DFT results

## BaGeF in R-3m
vdW-DF3-opt2 results
mean atomic volume: 23.9 A^3/atom

## In3AlSb4 in P3m1
HSE06 results
mean atomic volume: 33.6 A^3/atom

## SrIrGe2 in R-3m
HSE12s results
mean atomic volume: 21.1 A^3/atom

## In2Al2AsBi3 in P3m1
r2SCAN results
mean atomic volume: 32.7 A^3/atom

## Al3NAs2 in I-4m2
r2SCAN results
mean atomic volume: 17.7 A^3/atom

## AgCuCdSnSeS3 in P1
r2SCAN+D3(BJ)-ATM results
mean atomic volume: 23.3 A^3/atom

## Heusler ScAu2Al
LDA results
mean atomic volume: 16.8 A^3/atom

## CaMgSe2 in P4/mmm, -1% (100) biaxial strain
optB88-vdW results
mean atomic volume: 23.6 A^3/atom

## In3AlN3As in P3m1
HSE06 results
mean atomic volume: 17.0 A^3/atom

## Cd5SSe4 in I-4
HSE06 results
mean atomic volume: 28.3 A^3/atom

## Ti3WZn2 in P4/mmm
BLYP results
mean atomic volume: 16.5 A^3/atom

## AgIn3P2Se2 in P-4m2
OFR2 results
mean atomic volume: 26.4 A^3/atom

## Ta2Nb3Mn in R-3m
r2SCAN+rVV10 results
mean atomic volume: 17.1 A^3/atom

## CdZn3Se4 in P-4m2, +0.75% biaxial strain in the (110) plane
PBEsol+U results
mean atomic volume: 23.6 A^3/atom

## FePt2Ni in P4/mmm, -2.25% axial strain in the [001] direction
MACE-MPA-0 (machine-learned potential) results
mean atomic volume: 13.7 A^3/atom

## CdZn2SeTe2 in P3m1
PET-OMat-S+D3(BJ) (machine-learned potential) results
mean atomic volume: 28.4 A^3/atom